Calculated properties

1. BeCuAgGeTe4 (space group I-4): rVV10 (remark: doubtful: it includes the strain energy of another functional's geometry) energy of mixing from BeCu2GeTe4 and BeAg2GeTe4 in the I-42m structure 4.061 meV/atom